Computed values

| Formula | Space group | System | Method | Remark | Result |
|---|---|---|---|---|---|
| unsupported 6-cation-layer Hf0.5Zr0.5O2 (001) slab cleaved from the antipolar Pbca phase | - | indices based on a 10.0 × 5.2 × 5.1 Å unit cell, layered Hf/Zr ordering, 2 adsorbed HF per face, 53 Å² surface cell | r2SCAN+rVV10 | not checked against measurements; sensitive to the arrangement of H; the k-mesh can miss a band edge | E_ea relative to the bulk conduction-band edge (mean of both sides) 2.76 eV |
| amorphous indium gallium oxide with an atomic In:Ga ratio of 1:2 | - | Ga atom (bonded to 4 O; 2.93 Å from the defect) at interstitial H (charge -1; as a hydroxyl; nearest metals Ga at 2.5 Å, In at 2.6 Å, Ga at 2.8 Å, In at 2.9 Å and Ga at 2.9 Å) | r2SCAN meta-GGA | such values missed their lab check; a learned potential made the glass; metals trap two of the electrons, and in HSE06 such forms are almost never as stable as charge +1; includes a lasting rearrangement of the glass | C_Q(⁷¹Ga) 5.9 MHz; EFG asymmetry parameter η 0.78 |
| the reaction Ru(dmbd)(CO)3* → Ru(dmbd)(CO)2* + CO* on Ru(10-15) precovered with 5.9 CO per nm² | - | 1.69 nm² cell, dmbd: 2,3-dimethylbutadiene | rev-vdW-DF2 | this method missed its lab check on clean surfaces' barriers; no saddle, and the path may rise further | maximum energy along the proposed reaction path, relative to the adsorbed reactant 0.30 eV |
| O_i near the a-ZrO2/a-Al2O3 interface | - | 4.3 Å into amorphous ZrO2 from interface 1, bonded to 1 O + 2 Zr at charge +2 and to 3 Zr at charge -2 | HSE06 hybrid DFT | one site in one model; a metastable level; its depth differs with its charge; this method missed its lab check | thermodynamic charge-state transition energy (-1/-2) measured from the valence band top of amorphous Al2O3 1.57 eV; (-1/-2) charge transition level below the CBM of amorphous Al2O3 3.86 eV |
| cubic Y2O3 | Ia-3 | vacancy of Y next to interstitial H, charge -1, spin 1/2, on the Y site with 6 O at a mean 2.28 Å, about C1 symmetry, nucleus: O with 4 Y at 2.28 to 2.35 Å, 2.81 Å from the atom with the most spin | PBEsol on HSE06 geometries | this charge is never the stable one | isotropic hyperfine interaction with the oxygen-17 nucleus -10.2 MHz; axial component of the ¹⁷O hyperfine tensor, (A∥ − A_iso)/2 -16.9 MHz; spin-up minus spin-down electron count in the atom's Voronoi cell 0.110 electrons |
| ordered Ga0.875Al0.125As | F-43m, No. 216 | substitutional titanium impurity at the gallium site, ordered alloy, 24g, As×4 at 2.46 Å on average | r2SCAN meta-GGA | - | Bader charge of the Ti atom in charge state +1 1.55 e; Bader charge of the Ti atom in charge state 0 1.46 e; Bader charge of the Ti atom in charge state -1 1.29 e |
| OH-terminated α-cristobalite SiO2(101) with 4.9 single Si-OH groups per nm² | - | band of the bend of OH bonded to Hf (the higher in wavenumber of 2 such; one mode per cell) at the reacting site after the step O-Hf(NEtMe)(OH)2* + H2O → O-Hf(OH)3* + HNEtMe (earlier: Hf(NEtMe)4 binds at O-H and loses NEtMe as HNEtMe, then H2O replaces the grafted group's NEtMe with OH, releasing HNEtMe (twice)), computational cell 1.6 nm² in area | rev-vdW-DF2 | not checked against measurements; the product may have lower forms; less sure, as it couples to atoms that were held | out-of-plane IR intensity per cell 11 km/mol |
| Si-I | - | complex of substitutional aluminum and substitutional selenium, charge 0, spin 1/2, about C3v symmetry, nucleus: Al with 3 Si at 2.41 Å and 1 Se at 2.55 Å, part of the defect, 4.04 Å from the atom with the most spin | r2SCAN on HSE06 geometries | probably depends on the cell's size | ²⁷Al C_Q 18.8 MHz; spin-up minus spin-down electron count in the atom's Voronoi cell 0.022 electrons |
| monoclinic HfO2(001) sandwiched between TiN(111) electrodes | - | O atom (bonded to 2 Hf at 2.15 to 2.17 Å and 3 Ti at 2.15 to 2.42 Å; 3.1 Å from the defect's centre; 1.4 Å outside the electrode's outer plane) at interstitial N (1.4 Å outside the electrode's outer plane) in a stack | LAK ΔSCF on r2SCAN geometries | atoms' shifts narrowly missed their lab check; one small model of the interface | E_B(O 1s, with defect) − E_B(O 1s, same atom without defect) 0.15 eV |
| zinc blende GaP | - | phosphorus self-interstitial, charge 0, Cs symmetry, local vibrational mode: the 3rd highest of 3 found about its light atoms, mostly of atoms other than the defect's P, in a phonon gap | r2SCAN meta-GGA | its lab check passed, but had no case like this | harmonic frequency 299 cm⁻¹; harmonic mode frequency ω (64-site supercell, Brillouin zone sampled at one point) 302 cm⁻¹ |
| RuSi | Pm-3m | dissolved Fe, rich limits set by the pure elements or spontaneous vacancies, ignoring other compounds | RPBE on r2SCAN geometries | not checked against measurements | equilibrium interstitial diffusion activation energy Q in the Ru-rich limit, measured from its lowest-energy site 5.70 eV; equilibrium interstitial diffusion activation energy Q in the Si-rich limit, measured from its lowest-energy site 6.17 eV |
| otherwise clean GaSb(110) | - | reaction AsH2* → AsH* + H* (decomposition of an adsorbed fragment; the group's H moves to a surface Sb atom that is three or more bonds from its site, and its As atom bonds to a surface Ga atom that is two bonds from its site) at two bonded surface atoms (Ga-AsH2 and Sb-H), 1.58 nm² cell | RPBE//r2SCAN+rVV10 | not checked against measurements; the surface rearranged as it relaxed | ΔE_rxn 1.31 eV; ΔE_rxn, product at the best site found 0.40 eV |